Simulation summary

r2SCAN+rVV10 predicts that the 4H-SiC(000-1) surface with every top C atom bearing one H, once 12.2 H/nm² have been adsorbed (0.98 nm² cell) (remark: a rebuilt layer, which a real surface needn't reach; on the hexagonally stacked one of this polytype's two terraces) has a mean Bader charge before the modification, lifted surface Si bonded to 3 H of the added atoms of 2.91 e, a mean net Bader charge after modification, lifted surface Si atoms bonded to 3 added H atoms of 2.80 e, an average length on the unmodified surface of the back bonds to C that stay intact, for surface Si later lifted and bonded to 3 added H of 1.873 Å and a mean d(Si–C) of intact back bonds after modification (lifted surface Si bearing 3 added H) of 1.870 Å.
r2SCAN-D4/SMD//B3LYP-D4 with no outer waters gives the aqueous complexation reaction [Ge(OH)6]²⁻ + C4H6O5 = [Ge(C4H3O5)(OH)3]²⁻ + 3 H2O (ligand, in any protonation state: L-malate) (remark: not checked against measurements, and ωB97M-V/SMD's mean absolute error on binding constants is 9.3 log units) a log K value for the reaction at 25 °C of 24.7.